First-principles data

According to vdW-DF-cx, TaSeCl [P31m] has a density of 7.61 g/cm³ and an energy above competing phases of 103 meV/atom. According to HSE06, calcite-type indium(III) borate has a computed least direct gap of 5.19 eV and a computed band gap with spin-orbit coupling of 4.70 eV. Experiment gives InBO3 (R-3c) a band gap of 5.3 eV (calcite type, powder). At the r2SCAN+D4 level, uranyl selenate [P-1, triclinic] shows a density of 5.14 g/cm³. According to r2SCAN+rVV10, Mg<sub>3</sub>HfBe<sub>2</sub>B<sub>26</sub> [P-1, triclinic] has a density of 3.48 g/cm³, an energy above competing phases of 127 meV/atom and a cohesive energy of 5.86 eV/atom.